| compound | method | thermal trap depth of the first electron [eV] | E$_{relax}$ for the first trapped electron [eV] | effective correlation energy U [eV] | binding energy (BE) [eV] |
|---|---|---|---|---|---|
| 3-fold coordinated V$_O$ with a neighboring Sc atom in HfO$_2$ for Δμ(O) = −3 eV | VASP (HSE06 single points, Freysoldt) | 1.75 | 1.19 | 0.645 | 0.917 |